Computed values

Compound; Space group; Case; Functional; Remark; Result
BaGa(BO₃)F₂; #176; F monovacancy; r2SCAN with HSE06 band edges; -; "zero-phonon line for hole capture in charge state -1 4.79 eV; relaxation energy E_rel (hole capture, initial charge -1) 1.79 eV; average phonon energy for hole capture in charge state -1 54 meV; classical NMP hole-capture barrier (initial charge state -1) 1.25 eV; luminescence band maximum for radiative capture of a hole by the defect with charge -1 3.00 eV; 300 K emission peak width (FWHM) for capture of a VBM hole by the -1 charge state 0.83 eV"
double perovskite Ba₂MgMoO₆; -; O-site N; r2SCAN with HSE06 band edges; -; "E_ZPL (electron capture, initial charge 0) 1.98 eV; structural relaxation energy after a defect of charge 0 captures an electron 1.28 eV; ⟨ħω⟩ (e⁻ capture, initial q = 0) 57 meV; lower-bound estimate of the Huang–Rhys parameter S for electron trapping in charge state 0 22.5; classical barrier for nonradiative electron capture in the 0 charge state 0.10 eV"
Ba₄SeS₃; #65; Ba monovacancy, 4j site at (0, 0.25, 0.5); r2SCAN+rVV10 with HSE06 band edges; further charges may be stable; "E_ZPL (electron capture, initial charge -1) 1.93 eV; structural relaxation energy after a defect of charge -1 captures an electron 0.43 eV; ⟨ħω⟩ (e⁻ capture, initial q = -1) 19 meV; lower-bound estimate of the Huang–Rhys parameter S for electron trapping in charge state -1 22.7; classical barrier for nonradiative electron capture in the -1 charge state 1.30 eV; PL band maximum ħω_max for radiative capture of a CBM electron in charge state -1 1.50 eV"
K₂Cd(SeO₃)₂; #166; O-site N; r2SCAN with HSE06 band edges; -; "E_ZPL (electron capture, initial charge 0) 3.21 eV; structural relaxation energy after a defect of charge 0 captures an electron 0.97 eV; ⟨ħω⟩ (e⁻ capture, initial q = 0) 56 meV; lower-bound estimate of the Huang–Rhys parameter S for electron trapping in charge state 0 17.4; classical barrier for nonradiative electron capture in the 0 charge state 1.29 eV; PL band maximum ħω_max for radiative capture of a CBM electron in charge state 0 2.24 eV"
BeSiP2; I-42d; Be vacancy; r2SCAN with HSE06 band edges; further charges may be stable; "E_ZPL (electron capture, initial charge +2) 1.13 eV; structural relaxation energy after a defect of charge +2 captures an electron 0.24 eV; ⟨ħω⟩ (e⁻ capture, initial q = +2) 33 meV; lower-bound estimate of the Huang–Rhys parameter S for electron trapping in charge state +2 7.3; classical barrier for nonradiative electron capture in the +2 charge state 0.82 eV; PL band maximum ħω_max for radiative capture of a CBM electron in charge state +2 0.89 eV"
Ba2MgB6O12; R-3; Be on B's site; r2SCAN with HSE06 band edges; further charges may be stable; "E_ZPL (electron capture, initial charge 0) 5.49 eV; structural relaxation energy after a defect of charge 0 captures an electron 1.15 eV; ⟨ħω⟩ (e⁻ capture, initial q = 0) 80 meV; lower-bound estimate of the Huang–Rhys parameter S for electron trapping in charge state 0 14.3; classical barrier for nonradiative electron capture in the 0 charge state 4.11 eV; PL band maximum ħω_max for radiative capture of a CBM electron in charge state 0 4.34 eV"
rubidium disulfide; #189; S-site P, 4h (1/3, 2/3, z) site with z = 0.18; r2SCAN+rVV10 with HSE06 band edges; -; "zero-phonon line for hole capture in charge state -1 1.81 eV; relaxation energy E_rel (hole capture, initial charge -1) 0.59 eV; average phonon energy for hole capture in charge state -1 39 meV; Huang–Rhys factor (lower bound) for hole capture in the -1 charge state 15.2; classical NMP hole-capture barrier (initial charge state -1) 0.63 eV; luminescence band maximum for radiative capture of a hole by the defect with charge -1 1.22 eV"
cubic zinc sulfide; -; S-site C; r2SCAN with HSE06 band edges; -; "zero-phonon line for hole capture in charge state -2 2.04 eV; relaxation energy E_rel (hole capture, initial charge -2) 0.41 eV; average phonon energy for hole capture in charge state -2 35 meV; Huang–Rhys factor (lower bound) for hole capture in the -2 charge state 11.7; classical NMP hole-capture barrier (initial charge state -2) 1.63 eV; luminescence band maximum for radiative capture of a hole by the defect with charge -2 1.63 eV"